Computed values

[PBEsol ΔSCF on r2SCAN+rVV10 geometries] bare W(110), surface W atom (bonded to 10 W, and to Si of the adsorbate; level with the adsorbate-free surface's top heavy atom) beside reacted Si2Cl6 (split into ClSi (on W), Cl2Si (on W) and 3 × Cl (on W)), coverage 0.88 per nm² (remark: its lab check passed, but had no case like this; other products may be lower): W 4f7/2 binding energy (referenced to the Fermi level, calibrated to one measured line) = 31.09 eV, ΔEB(W 4f7/2) relative to the substrate line = -0.30 eV